DFT results

According to HSE06 on r2SCAN geometries, an In atom (bonded to 5 O at 2.07 to 2.27 Å) in low-density amorphous InGaZnO4 (5.53 g/cm³) (defect-free, melt-quenched sample 8) (remark: such values missed their lab check, which had only other elements; a learned potential made the glass) has a quadrupole coupling C_Q of ¹¹⁵In of 179 MHz.
At the DFT-r2SCAN level, an O atom (bonded to 3 In at 2.04 to 2.21 Å) in non-crystalline In-Ga oxide of metal composition In:Ga = 3:1 (defect-free, melt-quenched sample 1) (remark: such values missed their lab check; a learned potential made the glass) shows a quadrupole coupling C_Q of ¹⁷O of -1.81 MHz and a field-gradient asymmetry η of 0.86.
According to PBE0-D3(BJ)//ωB97X-D3(BJ), dissociative electron attachment to gas-phase SiBr3I yielding SiBr3⁻ + I (remark: not checked against measurements) has a thermochemical threshold energy at 0 K of -0.07 eV.
According to r2SCAN + one-dimensional multiphonon theory with HSE06 coupling, silicon on the zirconium site (Si_Zr) in m-ZrO2 (spin state with total moment 1 μB for defect charge +1 and 0 μB for defect charge 0, metastable form of the defect at charge 0) (remark: it has rearranged away from the named sites; the host also self-traps holes; from an extrapolated curve; near or past the s-wave limit, so it only shows fast capture; such values missed their lab check badly, and real capture can be far faster) has a direct multiphonon capture cross-section at 300 K (hole capture at charge 0) of 3.4e-16 cm².
According to B2GP-PLYP-D3(BJ)//ωB97X-D3(BJ), gaseous SiF2(OiPr) (name: difluoro(isopropoxo)silicon) (remark: not checked against measurements) has a vertical ionization energy of 9.16 eV, an adiabatic ionization energy of 7.52 eV, a vertical electron affinity of 1.07 eV, an adiabatic electron affinity of 1.95 eV and an anion vertical detachment energy of 2.89 eV.
According to r2SCAN+rVV10, a single Mo adatom on one layer of pseudomorphic Pd on W(110) (remark: functionals disagree on its spin; the added element's arrangement is assumed) has a distance to the nearest Pd atom (at its lowest site) of 2.62 Å, a height above the clean surface's outermost atom (at its lowest site) of 1.96 Å, a Bader charge (at its lowest site) of 0.48 e and a magnitude of its Hirshfeld spin moment (at its lowest site) of 3.94 μB.
At the r2SCAN+rVV10 level, P_N substitutional defect at the 180° DW on (21-30) in wz-AlN (IDB* wall with one kink per 2.5 unit cells, moving by kink propagation, q = 0, wall area per defect 82 Å²) (remark: not checked against measurements; a deeper place may be missing) shows a binding energy to the wall (positive if they attract) of 0.058 eV.
According to RPBE on rescaled PBEsol geometries, the (3 2 -1) facet of RuAl [#221] (vicinal to (110), no surface reconstruction) (remark: not checked against measurements) has a work function of 4.47 eV.
At the transition-state theory on optB88-vdW//r2SCAN+rVV10 level, H2O adsorbed on a full inhibitor layer of acetic acid (bound by AcOH → C2H3O* + O* + ½ H2; 3.9 per nm²) on bare Mo(110) (1.54 nm² cell) (remark: r2SCAN+rVV10 missed its lab check on layers' densities and losses) shows a Arrhenius activation energy of molecular desorption (250 °C) of 0.38 eV, a log10 of the rate constant of molecular desorption in s⁻¹ (150 °C) of 10.5, a log10 of the rate constant of molecular desorption in s⁻¹ (250 °C) of 11.4, a log10 of the rate constant of molecular desorption in s⁻¹ (350 °C) of 11.9 and a log10 of the rate constant of molecular desorption in s⁻¹ (450 °C) of 12.3.
According to r2SCAN-D4/SMD//B3LYP-D4, the rupture of the Si–N bond of SiF3-N(SiH3)2 (a molecular model of silicon nitride) by the HF2⁻ anion together with the NH4⁺ cation in water (associative reaction path, 1 M etchant as a preformed complex, 3 added explicit waters) (remark: this method missed its lab check) has a Gibbs energy of the reactant complex relative to the separated reactants (25 °C) of 27.6 kJ/mol, a Gibbs energy of the first intermediate relative to the separated reactants (adduct, 25 °C) of -22.8 kJ/mol, a Gibbs energy of the second transition state relative to the separated reactants (Si-F forms and H transfer, 25 °C) of 3.4 kJ/mol, a Gibbs energy of the second intermediate relative to the separated reactants (adduct, 25 °C) of -13.2 kJ/mol, a Gibbs energy of the third transition state relative to the separated reactants (2 H transfers, 25 °C) of -13.6 kJ/mol and a Gibbs energy of the third intermediate relative to the separated reactants (adduct, 25 °C) of -58.2 kJ/mol.
According to DFT-HSE06, an O vacancy with added H near the interface of amorphous Al2O3 on amorphous InGaZnO4 (6.6 Å into the amorphous InGaZnO4 from interface 2) (remark: one site in one model; a metastable level; the passivant doesn't stay bonded at the defect; includes a wider rearrangement of the stack; this method missed its lab check) has a transition level above valence band of amorphous InGaZnO4 (+2/+1) of 1.60 eV.
At the r2SCAN+rVV10 level, Pca2_1 ZrO2:(Gd,Ce) with 6.25% Gd and 3.12% Ce on the cation sublattice and 1.56% charge-compensating V_O on the O sublattice (stress-free, one SQS (Zr29Gd2CeO63), homogeneous switching, polar layers become spacers and spacers become polar) (remark: 4f levels left out) shows a volume per cation site (at the transition state) of 34.61 Å³ and a theoretical band gap (at the transition state) of 2.32 eV.
At the DFT-PBEsol level, wurtzite-type AlN with gallium substituted on 12.5% and lanthanum on 12.5% of the cation sites (fully relaxed, single Al36Ga6La6N48 SQS) shows a longitudinal sound speed along c at open circuit of 8.43 km/s.
At the DFT-HSE06 level, near-interface oxygen vacancy in a-HfO2/a-InGa3Zn2O8 (mixed Ga/In/Zn coordination (1/1/1), 2.6 Å inside a-InGa3Zn2O8 from interface 2) (remark: one site in one model; not converged with the cell's size; a lower structure may be missing; this method missed its lab check) shows an effective correlation energy U (charge +1) of -1.21 eV.
According to B2GP-PLYP-D3(BJ)//ωB97X-D3(BJ), the gas-phase dissociative electron attachment e⁻ + TiBr2 → TiBr⁻ + Br (remark: not checked against measurements) has a thermochemical threshold energy at 0 K of 3.24 eV.
At the HSE06 on r2SCAN+rVV10 geometries level, polar orthorhombic (Pca21) HfO2 with Ti on 12.5% of the cation sites (stress-free, one quasi-random Hf28Ti4O64 cell, uniform polarization reversal with oxygen crossing the cation planes, through Pbcm) shows a theoretical band gap (at the transition state) of 4.65 eV.
At the r2SCAN on HSE06 geometries level, Zr on Si's site in α-quartz SiO2 [P3221] (charge -1, spin 1/2, about C2 symmetry, nucleus: Si with 4 O at 1.60 to 1.62 Å, 4.96 Å from the atom with the most spin, mean of 2 alike) (remark: a lower, rearranged state exists) shows a net spin on the atom (in its Voronoi cell) of 0.002 electrons.
At the scalar-relativistic r2SCAN level, a two-atom system of uncharged Ti and Fe in free space (lowest state identified, spin-unrestricted SCF) shows a net number of unpaired spins (0.2 Å apart) of 4, a net number of unpaired spins (0.25 Å apart) of 0.00, a net number of unpaired spins (0.3 Å apart) of 0.00, a net number of unpaired spins (0.35 Å apart) of 0.00, a net number of unpaired spins (0.4 Å apart) of 2 and a net number of unpaired spins (0.45 Å apart) of 2.
At the harmonic transition-state theory on rev-vdW-DF2 level, the reaction SiBr2* → SiBr* + Br* on Si-terminated C49-TiSi2(021) (axes a < c < b) (remark: this method missed its lab check on barriers; the surface itself rearranges) shows a log10 of the forward rate constant in s⁻¹ (200 °C) of 10.3, a log10 of the forward rate constant in s⁻¹ (300 °C) of 10.7, a log10 of the forward rate constant in s⁻¹ (400 °C) of 11.0, a log10 of the backward rate constant in s⁻¹ (300 °C, per site at unit coverages) of 3.5 and a log10 of the reaction probability per collision from the gas (300 °C) of 0.0.
At the optB88-vdW//r2SCAN+rVV10 level, the reaction [C2F3O2]* + MoO2Cl2 → Cl* + [C2F3O2]MoO2Cl* at a full inhibitor layer of CF3COOH (bound by CF3COOH → C2O2F3* + ½ H2; 5.6 per nm²) on bare TiN(100) slab (1.78 nm² surface unit cell) (remark: not checked against measurements; from a constrained structure, not a true saddle) shows a transition-state energy (relative to the separated reactants) of 3.20 eV and an activation barrier (from the adsorbed state) of 3.55 eV.
According to B3LYP-D4/C-PCM, the third transition state in the aqueous cleavage of the Si-O bond of Si(OSiH3)(OH)2-OSiH3 (a cluster model of SiO2) by water (helped by H2SO4) (3 further explicit waters, etchant at 1 mol/L, its parts already together, associative path; at this point: Si-O breaks and H transfer) has a Si-O distance (bond to the leaving group) of 2.287 Å and a magnitude of the imaginary frequency of 154 cm-1.
At the PBEsol on r2SCAN geometries level, the I2 stacking fault on (0001) in BeO [#186] (3% out-of-plane tensile strain, with work against the resulting constant stress counted in the energy) (remark: not checked against measurements) shows a fault energy of 58.5 mJ/m².
At the transition-state theory on HSE06-D3(BJ)//r2SCAN+rVV10 level, the reaction N-H* + Ru(dmpd)2 → N-Ru(dmpd)* + Hdmpd (Ru(dmpd)2 = bis(2,4-dimethylpentadienyl)ruthenium) at a full inhibitor layer of acetylacetone (enol) (bound by Hacac + NH2* → C5H7O2* + NH3; 3.4 per nm²) on a-Si3N4 with 4.3 NH2/nm² and 4.3 NH/nm² (10 Pa gas pressure, 1.16 nm² cell) (remark: not checked against measurements; from a constrained structure, not a true saddle; its edge-sharing tetrahedra may be unusually reactive; one patch of a glass that a learned potential made; the slab has a lower form; with estimated vibrations) shows a log10 of the rate constant of the reaction from the adsorbed state in s⁻¹ (250 °C) of -83.6.
According to DFT-r2SCAN, Cu [#225] (one-dimensional strain normal to (110), laterally clamped) (remark: past the first instability in r2SCAN) has a distance between the Cu-Cu neighbours that the load stretches most (at 51% tensile strain) of 3.815 Å, a distance between the Cu-Cu neighbours that the load stretches most (at 54% tensile strain) of 3.891 Å, a distance between the Cu-Cu neighbours that the load stretches most (at 57% tensile strain) of 3.967 Å, a distance between the Cu-Cu neighbours that the load stretches most (at 60% tensile strain) of 4.043 Å and a distance between the Cu-Cu neighbours that the load stretches most (at 63% tensile strain) of 4.119 Å.
According to ωB97M-V//ωB97X-D3(BJ), gaseous AlH(SiH3) (name: hydrido(silyl)aluminium) has a change in the cation's energy on relaxing from the neutral's geometry of -0.86 eV and a change in the anion's energy on relaxing from the neutral's geometry of -0.47 eV.
According to rev-vdW-DF2//r2SCAN+rVV10, the ligand transfer F* + Si(CH3)4 → CH3* + SiF(CH3)3, which hands CH3 to a top Al atom (originally bonded to 3 O and 3 F) on fluorinated α-Al2O3(0001) with 15.3 F/nm² (surface unit cell of 1.37 nm²) (remark: not checked against measurements) has an adsorption energy before reaction (negative if bound) of -0.24 eV and a reaction energy (from the separated reactants to the separated products, in the surface's lowest form found) of 1.27 eV.
According to PBEsol on r2SCAN geometries, tungsten vacancy in amorphous W64B20N16 (averaged over sites) (remark: not checked against measurements; a learned potential made the glass; sites were chosen for an easy hop of the host's atom) has a formation energy (against bulk W) of 2.08 eV.
At the rev-vdW-DF2//r2SCAN+rVV10 level, the reaction SiCl4 → SiCl3* + Cl* (dissociative adsorption) on bare Si(100), with buckled dimers (p(2×2)) (1.18 nm² surface cell) (remark: r2SCAN+rVV10 missed its lab check on barriers) shows an activation barrier (from the adsorbed state) of 0.11 eV, a transition-state energy (relative to the separated reactants) of -0.36 eV, a reverse barrier of 1.84 eV and an overall barrier (largest rise from any state to a later one) of 0.11 eV.
According to r2SCAN + T-matrix and Boltzmann transport, copper on the indium site (Cu_In) in c-In2O3 (In(S6) site, q = +2, without phonon-carrier scattering, n_def = 1e20 cm⁻³) (remark: this method missed its lab check on dopants that give free carriers; sensitive to a small gap between the defect's levels) has a lattice thermal conductivity at 300 K (with only the defect's mass change) of 13.1 W/(m K).
According to transition-state theory with Eckart tunneling on PW6B95-D3(BJ)//ωB97X-D3(BJ), the abstraction reaction BCl3 + SiH3 → BCl2 + SiH3Cl in the gas phase has a log10 of the rate constant in cm³ molecule⁻¹ s⁻¹ (100 °C, high-pressure limit) of -19.0, a log10 of the rate constant in cm³ molecule⁻¹ s⁻¹ (200 °C, high-pressure limit) of -17.7, a log10 of the rate constant in cm³ molecule⁻¹ s⁻¹ (300 °C, high-pressure limit) of -16.9 and a log10 of the rate constant in cm³ molecule⁻¹ s⁻¹ (400 °C, high-pressure limit) of -16.3.
At the BEEF-vdW on rescaled rev-vdW-DF2 geometries level, the N_Ir defect 4.4 Å beneath the Al/Ir-terminated (110) surface of IrAl (optimized geometry has N off its nominal site) (remark: the same calculation in rev-vdW-DF2 missed its lab check on pure metals) shows a substitution energy (N taken from gaseous NH3 minus 3/2 H2, Ir returned to solid Ir) of 3.94 eV.
According to r2SCAN + a Boltzmann size-effect model, Ru2Si [#62] ((111)-oriented single crystal, current direction [1-10], completely diffuse boundary scattering at the surfaces) (remark: not checked against measurements; its bulk resistivity comes from a calculation that missed its lab check) has a square-wire resistivity at 295 K (5 nm wide) of 69.1 μΩ cm, a square-wire resistivity at 295 K (10 nm wide) of 57.5 μΩ cm and a square-wire resistivity at 295 K (20 nm wide) of 51.5 μΩ cm.